Computed values

Q: What does HISS give for a Si dangling bond (backed by three C) near the interface of Al2O3 on 4H-SiC(0001) (0.8 Å into the 4H-SiC from interface 1, the Si face, (0001), of 4H-SiC against Al2O3, total charge 0, reaction: Si• + H2 → Si-H + H) (remark: one path at one site in one model; the same calculation in HSE06 missed its lab check)?
A: The forward reaction barrier is 0.54 eV, the energy of the transition state relative to the final state is 0.10 eV and the energy change of the reaction (products minus reactants) is 0.44 eV.

Task: estimate the r2SCAN with HSE06 band edges result for Ru on Zr's site in monoclinic ZrO2 in P21/c (remark: less sure for a partly filled d or f shell; the host's gap may be too narrow).
Answer: trap level Et − Ev (2+/1+) 0.83 eV, trap depth Ec − Et (2+/1+) 4.37 eV, trap level Et − Ev (1+/0) 2.17 eV, trap depth Ec − Et (1+/0) 3.04 eV, trap level Et − Ev (0/1−) 2.89 eV and trap depth Ec − Et (0/1−) 2.32 eV

Task: estimate the r2SCAN on HSE06 geometries result for interstitial phosphorus (P_i) in indium phosphide (charge +2, spin 1/2, about C3v symmetry, nucleus: P with 4 In at 2.56 to 2.57 Å, 3.19 Å from the atom with the most spin) (remark: this charge is never the stable one; the isotropic part lacks core polarization).
Answer: isotropic ³¹P hyperfine coupling constant 77.8 MHz and b(³¹P) (A∥ = a + 2b) 3.31 MHz

Q: What does RPBE//r2SCAN+rVV10 give for the etch step (*Ge)2(*SiH)SiF + HF(g) + H2O(g) → (*Ge)(*SiH)SiF2 + *GeH + H2O(g) (HF breaking the Si-Ge back bond, with H2O as the proton's relay; Ge in place of two of the site's Si neighbours) on Si(100)-(2×1), with one H on each dimer atom (1.18 nm² cell) (remark: r2SCAN+rVV10 missed its lab check on barriers; a higher saddle may lie on the way; the saddle covers only a later part of the step; the saddle covers only part of the step)?
A: The backward barrier from the adsorbed product state is 1.23 eV.

Task: estimate the transition-state theory on r2SCAN+rVV10 result for GeCl4 adsorbed on a-Si2N2O (NH2: 1.7 nm⁻², OH: 3.4 nm⁻², NH: 3.4 nm⁻²) (simulation cell cross-section 1.18 nm²) (remark: not checked against measurements; includes a surface proton's move; one patch of a glass that a learned potential made; the slab has a lower form).
Answer: Arrhenius Ea for molecular desorption at 250 °C 0.61 eV, log10 of the frequency factor for molecular desorption in s⁻¹ at 250 °C 17.6, lg(k_des/s⁻¹), molecular desorption, T = 150 °C 10.3, lg(k_des/s⁻¹), molecular desorption, T = 250 °C 11.7 and lg(k_des/s⁻¹), molecular desorption, T = 350 °C 12.6

Task: estimate the HSE06 at r2SCAN's lattice result for the hydrogen–aluminum complex (H_i–Al_Ga) in monoclinic gallium oxide (charge +1, at a 6-fold site of Ga, Cs symmetry, local vibrational mode: the highest of 2, mainly a stretch of O-H).
Answer: ω_harm 3698 1/cm

Q: What does LAK on r2SCAN geometries give for an O vacancy (charge +1; the missing O was bonded to 3 Ga; nearest metals Ga at 1.8 Å, Ga at 1.9 Å, Ga at 2.9 Å, Zn at 3.7 Å and Ga at 3.7 Å) in a-GaZnO (Ga:Zn = 5:1) (remark: not checked against measurements; a learned potential made the glass; this form is never the stable one in HSE06)?
A: The In, Ga and H hyperfine-induced ESR width (SD of the full spectrum about its centre) is 127.4 mT, the square root of the second central moment of the full EPR spectrum due to In, Ga and H hyperfine interactions without the nucleus contributing most is 12.3 mT and the unpaired-spin participation ratio relative to the cell size (about 170 atoms) is 0.027.

Q: What does r2SCAN+rVV10 on rescaled rev-vdW-DF2 geometries give for Ta in place of one Si atom 1.5 Å below the Si-terminated IrSi(011) surface (axes b < a < c) (remark: the same calculation in rev-vdW-DF2 missed its lab check on pure metals; a whole plane shifted sideways, so it may depend on the slab's size)?
A: The substitutional formation energy E_form (Ta supplied by solid tantalum, Si removed to solid silicon) is 1.11 eV.

Q: What does HSE06-D3(BJ)//r2SCAN+rVV10 give for the reaction N-H* + Hf(MeCp)2Me(OMe) → N-Hf(MeCp)2(OMe)* + CH4 (first ligand exchange) on β-Si3N4(0001) with 6.0 NH2 and 6.0 NH per nm² (1.50 nm² cell) (remark: r2SCAN+rVV10 missed its lab check on barriers)?
A: The activation barrier from the adsorbed state is 1.54 eV, the relative energy of the transition state (zero = separated reactants) is 0.71 eV, the backward barrier from the adsorbed products is 2.22 eV and the maximum uphill energy along the full pathway through desorption, from any state to any later one is 1.54 eV.

Q: What does transition-state theory on optB88-vdW//r2SCAN+rVV10 (no better than guessing on published processes) give for the initial uptake of (tert-butylimido)tris(dimethylamido)tantalum after the inhibitor (dimethylamino)trimethylsilane (100 Pa; a layer with a one-molecule gap in each cell wherever it stays) on adsorbate-free W(110) against non-crystalline Si3N4 with 4.3 NH2 and 4.3 NH per square nanometre (precursor gas at 10 Pa) (remark: r2SCAN+rVV10 missed its lab check on sticking probabilities; first steps on ideal surfaces, not a film's selectivity; one patch of a glass that a learned potential made; the limits are for a further step that takes 1 s or no time; the slab has a lower form; this approach missed its lab check on selectivity; uptake on W(110) is rough)?
A: The lower bound on log10 of the ratio of uptake rates, W(110) to Si3N4, at 150 °C is -1.4, the lower bound on log10 of the ratio of uptake rates, W(110) to Si3N4, at 250 °C is -4.7, the lower bound on log10 of the ratio of uptake rates, W(110) to Si3N4, at 350 °C is -6.4, the upper bound of log_10(r_W(110)/r_Si3N4), r = uptake rate, at 150 °C is 0.0, the upper bound of log_10(r_W(110)/r_Si3N4), r = uptake rate, at 250 °C is 0.8 and the upper bound of log_10(r_W(110)/r_Si3N4), r = uptake rate, at 350 °C is 1.3.

Task: estimate the r2SCAN+rVV10 result for rutile TiO2 with 1 Ta for Ti and 1 N for O in 8 formula units (lowest arrangement found, stress-free, space group Cm) (remark: not checked against measurements).
Answer: effective coordination number (ECN) of tantalum 6, maximum displacement d_max of Ta from its ideal site 0.03 Å, maximum displacement d_max of O from its ideal site 0.05 Å and maximum displacement d_max of N from its ideal site 0.01 Å

Q: What does HSE give for the nitrogen-on-oxygen substitutional defect in amorphous indium-gallium-zinc oxide (In:Ga:Zn molar ratio of 5:1:3) (site: O, original bonds: O–Zn 1.91 Å, O–Zn 1.99 Å, O–In 2.25 Å) (remark: a learned potential made the glass; not checked against measurements, and a related check on crystals missed; a single hole may be bound too weakly; one site in one model)?
A: The trap depth Ec − Et (1+/0) is 0.14 eV, the trap depth Ec − Et (0/1−) is 0.65 eV, the trap level Et − Ev (1+/0) is 1.76 eV and the trap level Et − Ev (0/1−) is 1.25 eV.